{"compound": "amorphous In-Ga-Zn-O (In:Ga:Zn = 2:1:1)", "system": "O atom (bonded to 2 In, 1 Ga and 1 Zn; 2.98 Å from the defect) at an O vacancy (charge +2; the missing O was bonded to 3 In and 1 Zn; nearest metals Zn at 2.1 Å, In at 2.2 Å, In at 2.8 Å, In at 2.9 Å and Ga at 3.1 Å)", "method": "r2SCAN", "remark": "not checked against measurements; a learned potential made the glass; includes a lasting rearrangement of the glass; without the cell's charged background, about 0.2 eV higher per unit of positive charge; with the core hole its sign may differ", "initial-state chemical shift of the O 1s binding energy from its mean in the defect-free film [eV]": 0.07, "O 1s binding energy shift in the initial-state approximation, relative to the same atom without the defect [eV]": -0.13}
{"compound": "second intermediate in the aqueous cleavage of the Si-Si bond of SiH2(OH)-SiH2PH2 (a cluster model of phosphorus-doped silicon) by F⁻", "system": "3 further explicit waters, etchant at 1 mol/L, associative path; at this point: with the bond broken and a new group on the center", "method": "B3LYP-D4/C-PCM", "Si-Si bond distance (bond to the leaving group) [Å]": 4.095, "Si–F bond distance (new bond) [Å]": 1.638, "angle between the newly bound group and the leaving group at the reaction center [degrees]": 98}
{"compound": "mono-F-terminated Si(100)-(2×1) (one F bonded to each dimer atom)", "system": "etch step F2(g) → F (on a further Si) + F (on a further Si and a further Si), with the surface's Si-Si parted (the first reaction of F2 near the Si-Si dimer bond of (*Ge)2(*SiF)SiF; Ge in place of two of the site's Si neighbours), 1.18 nm² surface cell", "method": "r2SCAN+rVV10", "remark": "this method missed its lab check on barriers; another bond may react more easily; no saddle was found", "activation energy from the initial state [eV]": 0.00}
{"compound": "gaseous ZrMe3", "system": "name: trimethylzirconium", "method": "B2GP-PLYP-D3(BJ)//ωB97X-D3(BJ)", "remark": "not checked against measurements", "vertical ionization energy [eV]": 6.50, "adiabatic ionisation potential (AIP) [eV]": 6.28, "EA (vertical) [eV]": 0.41, "EA_ad [eV]": 0.54, "VDE of the anion [eV]": 0.54}
{"compound": "step in which adsorbed CHCHC and adsorbed O react to give adsorbed CCHC and adsorbed OH on Rh(211)", "method": "rev-vdW-DF2", "remark": "not checked against measurements", "energy change of the surface reaction, each species adsorbed on its own [eV]": 0.25}
{"compound": "HfCp(NMe2)3 adsorbed on bare bixbyite In2O3(111)", "system": "non-dissociative adsorption, θ = 0.56 nm⁻²", "method": "rev-vdW-DF2//r2SCAN+rVV10", "remark": "not checked against measurements", "E_slab+ads − E_slab − E_ads,free [eV]": -1.99}
{"compound": "clean (10-10)-oriented GaN surface", "system": "surface Ga atom (bonded to 3 N, and to Cl of the adsorbate; 0.1 Å below the adsorbate-free surface's top heavy atom; one of 3 alike) beside the adsorbed product of the step HfCl4 → HfCl3* + Cl*, coverage 1.01 × 10¹⁴ cm⁻²", "method": "r2SCAN ΔSCF on r2SCAN+rVV10 geometries", "remark": "its lab check passed, but had no case like this; the product may have lower forms", "Ga 2p3/2 CLS relative to the substrate component [eV]": 0.39, "initial-state Ga 2p3/2 chemical shift referenced to the substrate signal [eV]": 0.29, "core-hole screening contribution to the Ga 2p3/2 BE shift relative to the substrate signal [eV]": 0.10}
{"compound": "InGaZnO4", "space_group": "P2/m", "system": "interstitial F, Ga and Zn ordered in rows, charge 0, spin 1/2, about Cs symmetry, nucleus: Ga with 5 O at 1.90 to 2.00 Å, 2.0 Å from the atom with the most spin", "method": "PBEsol on HSE06 geometries", "nuclear quadrupole coupling constant (NQCC) of gallium-69 [MHz]": 10.8, "Voronoi atomic spin population ρ [electrons]": -0.007}
{"compound": "otherwise hydrogen-covered germanium (110) face", "system": "band of the Ge-P stretch of PH2 bonded to Ge (mixed with the motion of the slab's own bonds; one mode per cell) at the reacting site after the step PH3(g) → PH2* + H* (at two bonded surface atoms (bare Ge and bare Ge)), cell area 1.4 nm²", "method": "r2SCAN+rVV10", "remark": "not checked against measurements; this method's intensities are noisy on Si and Ge, and weak ones by twofold or more; the product may have lower forms", "IIR per cell (E ⊥ surface) [km/mol]": 1.0}
{"compound": "MgCu2", "space_group": "Fd-3m", "system": "r2SCAN structure", "method": "HSE06", "specific Sharvin conductance, (001) plane [×10¹⁵ S/m²]": 0.961, "specific Sharvin conductance, (110) plane [×10¹⁵ S/m²]": 0.990, "specific Sharvin conductance, (111) plane [×10¹⁵ S/m²]": 0.937}
{"compound": "reaction Ti(CH3)2Cp2(g) + 3 Al(CH3)3(g) → Al3Ti(s) + 21/5 CpH(g) + 89/10 H2(g)", "method": "optB88-vdW//rev-vdW-DF2", "remark": "this method missed its lab check, putting depositions too far uphill", "ZPE-uncorrected reaction energy (electronic energies only) [eV]": 6.73, "reaction free energy ΔG(T = 200 °C, pi = 1 bar for each gas) [eV]": 1.04, "reaction free energy ΔG(T = 300 °C, pi = 1 bar for each gas) [eV]": 0.15, "reaction free energy ΔG(T = 400 °C, pi = 1 bar for each gas) [eV]": -0.74}
{"compound": "reaction NH* + O* → OH* + N* on Al-terminated Al3Ta(110)", "method": "rev-vdW-DF2", "remark": "not checked against measurements", "energy change of the surface reaction, each species adsorbed on its own [eV]": 1.00}